Calculated properties

crystal  space group  functional  result
Li3Pa3USe8  R-3m  DFT-r2SCAN  states at Fermi level with spin-orbit coupling 0.46 per eV per atom
CsCuBr3  C2221  r²SCAN+rVV10  mean electron effective mass 6.80 m_e